DFT results

zinc-blende AlP, [110], [001] shear strain component = +1.5% | r2SCAN (remark: without LO-TO splitting) | top zone-centre optical mode: 442 cm-1 [observed: unstrained AlP (zincblende, F-43m): zone-centre TO phonon 54.5 meV]